Computed values

Within hybrid DFT (HSE06), LaYPt2 in Amm2 is found to have a transverse speed of sound in a polycrystal of 1.682 km/s and an elastic Debye temperature of 196.2 K.
ScInGa2N4 in I-4 was studied in RPA@r²SCAN, where its formation energy equals -0.70 eV/atom.